Computed values

HSE06 ΔSCF on r2SCAN geometries run on amorphous InGaZnO4 (cooled at 270 K/ps), O atom (of those within 4 Å) whose 1s level changes most at an O vacancy holding one H (charge -1; with two electrons trapped on metals) (remark: not checked against measurements; a learned potential made the glass; most sites may ionize in a larger cell; some sites aren't minima in HSE06; most sites include a lasting rearrangement of the glass; most sites are probably less stable than at charge +1) finished: 1σ width of the O 1s core-level shift (CLS) distribution for 22 sites = 0.61 eV
LAK ΔSCF on r2SCAN geometries run on non-crystalline In–Ga–Zn oxide with [In]:[Ga]:[Zn] = 1:3:2, hydroxyl's O at interstitial H (charge +1) (remark: a learned potential made the glass) finished: 1σ width of the O 1s core-level shift (CLS) distribution for 21 sites = 0.38 eV
LAK ΔSCF on r2SCAN geometries run on a-Ga-Zn-O (cation ratio Ga:Zn = 1:5), O atom (of those within 4 Å) whose 1s level changes most at an O vacancy holding one H (charge +1) (remark: not checked against measurements; a learned potential made the glass; some sites include a lasting rearrangement of the glass) finished: 1σ width of the O 1s core-level shift (CLS) distribution for 6 sites = 0.56 eV
LAK ΔSCF on r2SCAN geometries run on non-crystalline In–Ga–Zn oxide with [In]:[Ga]:[Zn] = 1:1:4, hydroxyl's O at interstitial H (charge -1; with two electrons trapped on metals) (remark: a learned potential made the glass; most sites may ionize in a larger cell; some sites aren't minima in HSE06; some sites include a lasting rearrangement of the glass; most sites are probably less stable than at charge +1) finished: 1σ width of the O 1s core-level shift (CLS) distribution for 16 sites = 0.59 eV